First-principles data

Formula, Space group, Method, Hole effective mass (harmonic mean over directions) [m_e], Hill shear modulus [GPa], Hill Young's modulus E_H [GPa], Poisson's ratio (Voigt–Reuss–Hill average), Empirical Vickers hardness estimate [GPa]
Al3As2Sb, Pm, DFT (PBE), 0.216, 35.41, 88.74, 0.253, 5.348